Simulation summary

With DD-PBE0 on HSE06 geometries, we obtain for a Li interstitial defect next to Mn on the Ga site in wurtzite GaN (charge 0, spin 5/2, about Cs symmetry, nucleus: Ga with 4 N at 1.91 to 1.97 Å, 3.04 Å from the atom with the most spin) (remark: the sign means little, as η is near 1) a quadrupole coupling eQVzz/h of ⁶⁹Ga of -6.39 MHz.
Calculations on an O atom (neighbours Ga at 1.80 Å (which has 4 O), Ga at 1.82 Å (4 O), In at 2.20 Å (6 O); 2.54 Å from the defect) at an O vacancy (charge +2; the missing O was bonded to 1 In and 2 Ga; nearest metals Ga at 2.6 Å, In at 2.7 Å, In at 2.9 Å, Ga at 2.9 Å and Ga at 3.5 Å) in amorphous In-Ga oxide (In:Ga = 2:1) (1 eV broadening, energy scale calibrated to ZnO's measured peak) with LAK with a full core hole on r2SCAN geometries (remark: not checked against measurements; a learned potential made the glass; includes a lasting rearrangement of the glass) yield a peak cross-section of the O K-edge absorption (1st of 4 peaks) of 0.86 Mb, a peak cross-section of the O K-edge absorption (2nd of 4 peaks) of 0.89 Mb, a peak cross-section of the O K-edge absorption (3rd of 4 peaks) of 0.90 Mb and a peak cross-section of the O K-edge absorption (4th of 4 peaks) of 0.40 Mb.
With PBEsol, we obtain for monoclinic (P21/c) Hf0.5Zr0.5O2 with Zn on 3.12% of the cation sites and compensating vacancies on 1.56% of the O sites (clamped to the polar phase's (111) plane at 0% biaxial strain, in its own lowest orientation, one quasi-random Zr16Hf15ZnO63 cell) (remark: not checked against measurements; the monoclinic phase is strongly distorted) an energy relative to the polar Pca21 film of 35.7 meV per formula unit.
Calculations on Ti transport along the coincidence interface of Cu(111) with Ru(0001) (domain matching at 13:12 surface unit cells, 16.1° twist, Ru carrying strains of -2.7% and -2.7%) with r²SCAN (remark: this method missed its lab check; an idealized interface) yield an activation energy including any defect formation (along [-101]) of 1.58 eV, an activation energy including any defect formation (along [1-21]) of 1.58 eV, an activation energy in the easiest direction minus the bulk's of -0.29 eV and an activation energy in the easiest direction minus the bulk's, plus the segregation energy of -1.28 eV.
Calculations on F on the O site next to B on the Si site in Hf1 O4 Si1 (I4₁/amd) (charge +1, spin 1/2, about Cs symmetry, nucleus: Hf with 8 O at 2.04 to 2.38 Å, 2.38 Å from the atom with the most spin) with HSE06 yield a net spin on the atom (in its Voronoi cell) of -0.006 electrons, a net p spin on the atom (in its PAW sphere) of -0.001 electrons and a net d spin on the atom (in its PAW sphere) of -0.005 electrons.
Calculations on W on the Hf site next to Mg on the Hf site in monoclinic HfO₂ (P2₁/c) (charge -2, spin 1, about C1 symmetry, nucleus: Mg with 6 O at 2.03 to 2.25 Å, part of the defect, 3.16 Å from the atom with the most spin) with DD-PBE0 on HSE06 geometries (remark: the isotropic part lacks core polarization) yield an isotropic ²⁵Mg hyperfine coupling a of -0.95 MHz and an axial ²⁵Mg hyperfine coupling b (A∥ = a + 2b) of -0.14 MHz.
With DD-r2SCAN, we obtain for a La monovacancy next to Hf on the Al site in rhombohedral LaAlO₃ (R-3c) (energetically preferred configuration in each charge state) (remark: rough, as the host's stress is far from linear; not checked against measurements) a lowest principal value of the elastic dipole (positive if it expands the crystal) (charge -2, Fermi level at the valence band top) of 13.0 eV, a middle principal value of the elastic dipole (positive if it expands the crystal) (charge -2, Fermi level at the valence band top) of 20.0 eV and a highest principal value of the elastic dipole (positive if it expands the crystal) (charge -2, Fermi level at the valence band top) of 21.8 eV.
Calculations on a single Co interstitial in a-C:H with 36% H content (most stable site in each amorphous cell, cell-averaged) with PBEsol on r2SCAN geometries (remark: not checked against measurements; the glass is a bond-switching model; an electronic state is unsure; this method may prefer other sites; charge or spin leaves the guest in some cells) yield a transition level above valence band (0/-1) of 1.51 eV.